First-principles data

hydroxylated (-111) facet of m-HfO2 bearing 2.3 terminal and 2.3 bridging OH groups plus 2.3 adsorbed H2O per nm², surface O atom (bonded to O and 3 Hf; 2.4 Å below the adsorbate-free surface's top heavy atom; one of 2 alike) beside reacted F2 (split into 2 × F (on Hf)), adsorption density 0.76 nm⁻² | r2SCAN on r2SCAN+rVV10 geometries (remark: other products may be lower) | initial-state Bader charge of O (no core hole): -0.70 e
hexagonal lanthanum sesquioxide, complex of Y replacing La and F replacing O, defect charge +1, at the O position coordinated by 6 lanthanum atoms at 2.73 Å | r²SCAN | net atomic charge from Bader analysis for one O atom 3.6 Å from the center of the defect: -1.38 e | mean Bader charge on 2 La atoms at 4.1 Å from the defect centre: 2.09 e | mean Bader charge on 2 O atoms at 4.2 Å from the defect centre: -1.37 e | net atomic charge from Bader analysis for one La atom 4.3 Å from the center of the defect: 2.09 e | mean Bader charge on 2 O atoms at 5.0 Å from the defect centre: -1.36 e | net atomic charge from Bader analysis for one La atom 5.1 Å from the center of the defect: 2.09 e
bare monoclinic ZrO2(-111), surface O atom (bonded to 3 Zr, and to Mg of the adsorbate; 0.6 Å below the adsorbate-free surface's top heavy atom; one of 2 alike) beside intact adsorbed MgCp2, coverage 0.75 per nm² | r2SCAN on r2SCAN+rVV10 geometries (remark: partly dissociated, with a bond stretched by over 18%) | initial-state Bader charge of O (no core hole): -1.41 e | QTAIM charge of O in the presence of the core hole, including the hole's charge: -0.86 e | range of initial-state O 1s core-level shifts among like atoms (max − min): 0.29 eV
CH3-functionalized a-SiO2 with 4.1 Si-CH3 sites per nm², surface O atom (bonded to Si; 4.1 Å below the adsorbate-free surface's top heavy atom) beside intact adsorbed OH, adsorption density 0.69 nm⁻² | r2SCAN on r2SCAN+rVV10 geometries (remark: one small patch, and a learned potential made the glass; at best metastable, as a reacted form is lower; a bond of the surface opens; less sure, as electrons probably drifted into a level that the hole pulls down) | QTAIM charge of O in the presence of the core hole, including the hole's charge: -0.69 e | m_spin at the O site (core hole present): 0.16 μ_B
alpha-quartz germanium(IV) oxide (No. 152), complex of a Ge monovacancy and P replacing Ge, q = -3 | r²SCAN | net atomic charge from Bader analysis for one O atom 1.9 Å from the center of the defect: -1.48 e | net atomic charge from Bader analysis for one O atom 2.2 Å from the center of the defect: -1.23 e | net atomic charge from Bader analysis for one O atom 2.9 Å from the center of the defect: -1.23 e | net atomic charge from Bader analysis for one O atom 3.1 Å from the center of the defect: -1.23 e | net atomic charge from Bader analysis for one Ge atom 3.2 Å from the center of the defect: 2.43 e | net atomic charge from Bader analysis for one Ge atom 3.4 Å from the center of the defect: 2.50 e
hydroxylated β-Ga2O3(010), with 5.8 terminal OH and 5.8 bridging OH per nm², surface O atom (bonded to Ga, and to W of the adsorbate; 0.3 Å below the adsorbate-free surface's top heavy atom) beside the adsorbed product of the step O-H* + WF6 → O-WF5* + HF, coverage 0.73 per nm² | r2SCAN on r2SCAN+rVV10 geometries (remark: the product may have lower forms) | initial-state Bader charge of O (no core hole): -1.03 e | QTAIM charge of O in the presence of the core hole, including the hole's charge: -0.66 e
hafnium(IV) silicate (No. 141), complex of P replacing Si and La replacing Hf, q = 0 | r²SCAN | mean Bader charge on 2 O atoms at 1.4 Å from the defect centre: -1.50 e | mean Bader charge on 2 O atoms at 2.5 Å from the defect centre: -1.49 e | mean Bader charge on 2 O atoms at 2.8 Å from the defect centre: -1.48 e | mean Bader charge on 2 O atoms at 2.9 Å from the defect centre: -1.49 e | mean Bader charge on 2 O atoms at 3.8 Å from the defect centre: -1.50 e | net atomic charge from Bader analysis for one Hf atom 4.5 Å from the center of the defect: 2.73 e
hydroxylated anatase TiO2(001) at a terminal OH coverage of 4.7 nm⁻², surface O atom (bonded to 2 Ti, and to Si of the adsorbate; 0.7 Å below the adsorbate-free surface's top heavy atom) beside intact adsorbed SiHCl3, adsorption density 0.78 nm⁻² | r2SCAN on r2SCAN+rVV10 geometries (remark: the real surface's full reconstruction is left out) | initial-state Bader charge of O (no core hole): -1.45 e | QTAIM charge of O in the presence of the core hole, including the hole's charge: -0.88 e